DFT results

According to GGA-PBEsol, Ag at the Si position in cobalt disilicide in Fm-3m, #225 (remark: not checked against measurements) has a formation energy relative to the most stable Ag site in the extreme Co-rich limit, where a native defect has zero formation energy of 0.36 eV, a formation energy relative to the most stable Ag site in the extreme Si-rich limit, where a native defect has zero formation energy of 1.64 eV and a relative formation energy of Ag (most stable site = 0) at chemical potentials midway between the two limits of 1.00 eV. According to RPBE, Ag at the Mo position in molybdenum disilicide in I4/mmm, #139 (remark: not checked against measurements) has a formation energy relative to the most stable Ag site in the extreme Mo-rich limit, where a native defect has zero formation energy of 4.64 eV, a formation energy relative to the most stable Ag site in the extreme Si-rich limit, where a native defect has zero formation energy of 0.00 eV and a relative formation energy of Ag (most stable site = 0) at chemical potentials midway between the two limits of 0.62 eV. According to GGA-PBEsol, Ag at the Ni position in nickel monoaluminide in Pm-3m, #221 (remark: not checked against measurements) has a formation energy relative to the most stable Ag site in the extreme Ni-rich limit, where a native defect has zero formation energy of 1.06 eV, a formation energy relative to the most stable Ag site in the extreme Al-rich limit, where a native defect has zero formation energy of 0.00 eV and a relative formation energy of Ag (most stable site = 0) at chemical potentials midway between the two limits of 0.07 eV.